Computed values

Within HISS, the (010) surface of Ba3MoO6 (No. 12) (9.1 Å thick) (remark: doubtful: it includes the strain energy of another functional's geometry) is found to have a γ_surf of 0.9 J/m2. Within PBEsol, the (110) surface of MgLa2O4 (No. 64) (5.0 Å thick) is found to have a γ_surf of 1.1 J/m2. The (110) surface of SrTiF6 (No. 225) (9.1 Å thick) was studied in optB88-vdW (remark: doubtful: it includes the strain energy of another functional's geometry), where its γ_surf equals 0.6 J/m2. Within HSE03, the (100) surface of Ni3Si (No. 139) (5.2 Å thick) (remark: doubtful: it includes the strain energy of another functional's geometry) is found to have a γ_surf of 2.2 J/m2. The (100) surface of MgPb4S4Se (No. 44) (6.1 Å thick) was studied in revTPSS (remark: doubtful: it includes the strain energy of another functional's geometry), where its γ_surf equals 0.7 J/m2. Within PBEsol, the (11-20) surface of KPtO6I (No. 149) (10.4 Å thick) is found to have a γ_surf of 1.0 J/m2. Within r2SCAN, the (010) surface of In2Ga2STe5 (Cm) (8.3 Å film) is found to have a γ_surf of 0.3 J/m2. Within r2SCAN, the (100) surface of Ti2Ta2Zn (No. 69) (5.2 Å thick) is found to have a γ_surf of 2.2 J/m2. The (11-20) surface of CaZrP2 (R3m) (9.4 Å film) was studied in SOGGA (remark: doubtful: it includes the strain energy of another functional's geometry), where its γ_surf equals 1.3 J/m2. The (100) surface of CrP (I41md) (7.5 Å film) was studied in r2SCAN (remark: doubtful: it includes the strain energy of another functional's geometry), where its γ_surf equals 2.0 J/m2. Within GAM, the (100) surface of WRuNi2 (No. 119) (7.4 Å thick) (remark: doubtful: it includes the strain energy of another functional's geometry) is found to have a γ_surf of 3.1 J/m2. The (10-10) surface of Sc2RuAl3 (No. 194) (13.7 Å thick) was studied in PBEsol, where its γ_surf equals 1.5 J/m2. Within r2SCAN+SOC, the (100) surface of CdHg2SSe2 (Cmc21) (19.2 Å film) (remark: doubtful: it includes the strain energy of another functional's geometry) is found to have a γ_surf of 0.2 J/m2. Within PBEsol+D3(BJ), the (010) surface of Ba2Se3 (No. 2) (19.6 Å thick) (remark: doubtful: it includes the strain energy of another functional's geometry) is found to have a γ_surf of 0.7 J/m2. The (11-20) surface of TaNb2WC4 (R3m) (6.3 Å film) was studied in r2SCAN, where its γ_surf equals 3.0 J/m2. Within WC, the (11-20) surface of Nb3WC4 (No. 166) (7.8 Å thick) (remark: doubtful: it includes the strain energy of another functional's geometry) is found to have a γ_surf of 3.3 J/m2.